DFT results

* polar o-HfO2 with 3.12% of the cations replaced by Ba and 1.56% of the O sites left vacant as compensation, (001) thin film, in-plane biaxial strain 0%, one Hf31BaO63 quasirandom supercell, homogeneous ferroelectric switching with the path passing through the tetragonal polymorph: r²SCAN+rVV10 (remark: the tetragonal structure is distorted) volume per cation site (TS) 33.59 Å^3, calculated band gap (at the transition state) 4.87 eV
* vacancy-compensated Hf-doped rocksalt AlN (Hf on 18.8% and vacancies on 6.25% of all cation sites), σ = 0, single SQS configuration, Al36Hf9N48: r²SCAN+rVV10 crystal volume per cation-sublattice site 18.17 Å^3
* wurtzite GaN with Y on 16.7% of the cation sites, (0001) film at 0% biaxial strain, one quasi-random Ga40Y8N48 cell: r²SCAN+rVV10 crystal volume per cation-sublattice site 24.51 Å^3, axial ratio 1.597, ⟨u⟩ 0.3822, (σxx + σyy)/2 with z along the plane normal, tensile positive 0.0 GPa
* vacancy-compensated Y-doped ZrO2 (monoclinic, P21/c) with 6.25% Y on cation sites and 1.56% vacancies on O sites, lattice-matched to the polar phase's (001) plane under 0% biaxial strain, own minimum-energy orientation, cation disorder from a single Zr30Y2O63 SQS: r²SCAN+rVV10 crystal volume per cation-sublattice site 35.20 Å^3, (σxx + σyy)/2 with z along the plane normal, tensile positive -1.2 GPa
* wurtzite Ga0.75Sc0.25N containing 12.5 at.% gadolinium relative to total cations, σ = 0, single SQS configuration, Ga30Sc12Gd6N48: r²SCAN+rVV10 crystal volume per cation-sublattice site 25.55 Å^3, axial ratio 1.547, ⟨u⟩ 0.3920
* wurtzite AlN containing 33.3 at.% gallium relative to total cations, no applied stress, one quasirandom Al32Ga16N48 supercell, single-domain homogeneous reversal by way of the h-BN-type structure: r²SCAN+rVV10 volume per cation site (TS) 20.28 Å^3, c/a ratio at the transition state 1.310, calculated band gap (at the transition state) 3.14 eV
* antipolar orthorhombic (Pbca) Hf0.5Zr0.5O2 with Al on 6.25% of the cation sites and compensating vacancies on 1.56% of the O sites, clamped to the polar phase's (111) plane at +3% biaxial strain, in its own lowest orientation, one quasi-random Hf15Zr15Al2O63 cell: r²SCAN+rVV10 crystal volume per cation-sublattice site 34.06 Å^3, (σxx + σyy)/2 with z along the plane normal, tensile positive 9.7 GPa
* cubic rocksalt (B1) AlN with calcium and germanium substituting 8.33% and 8.33% of the cations, respectively, σ = 0, single SQS configuration, Al40Ca4Ge4N48: r²SCAN+rVV10 crystal volume per cation-sublattice site 17.54 Å^3